Computed values

compound	space group	case	theory	remark	net spin moment [μ_B/atom]
O4TaTi	P21/c	(0 1 0) surface plane, 9.4 Å thick	DFT-r2SCAN	-	0.17
GaMnSn	-	thin film exposing the (001) face, t ≈ 12 Å, outermost Sn atoms replaced with In	DFT-HSE06	-	1.26
Cu4NiPt4	I4/mmm	(0 0 1) surface plane, 5.5 Å thick	DFT-PBEsol	-	0.04
Ag2Br6Cr	R-3	two-dimensional crystal, thickness 1 layer	rev-vdW-DF2	doubtful: the smearing may have much effect on the result	0.24
CoPd3	R-3m	(11-20) surface plane, 4.0 Å thick	DFT-PBEsol	-	0.79
MnPRh	Pnma	(0 1 0) surface plane, 7.2 Å thick	DFT-r2SCAN	-	1.26
Fe4ZnGa	C2/m	(100) surface, 10.5 Å film	DFT-r2SCAN	-	1.77
B4V3	Immm	(0 1 0) surface plane, 6.0 Å thick	DFT (LDA)	-	0.16
Co11Pb5	Pm-3m	-	DFT-PBEsol	-	0.90
Hf2NbO8Ti	Cmmm	(1 0 0) surface plane, 10.1 Å thick	DFT-PBEsol	-	0.07
Al5Co6Ta	Cmmm	(0 1 0) surface plane, 18.3 Å thick	DFT-r2SCAN	-	0.27
CrInO3	R-3	(0001) surface plane, 9.4 Å thick	DFT-PBEsol	-	0.60
Au2Zr	-	thin film exposing the (100) face, t ≈ 7 Å, outermost Au atoms replaced with Cu	DFT-HSE06	-	0.19
Co2Fe3Mn	Cmmm	-	vdW-DF-cx	-	2.13
Co2NiPd6	Fmmm	(1 0 0) surface plane, 7.6 Å thick	DFT-HSE06	doubtful: the cells may be in different spin or electronic states, so their differences needn't come from the stated change	0.82
CoFeNi3	R3m	(11-20) surface plane, 8.6 Å thick	DFT-r2SCAN	-	1.41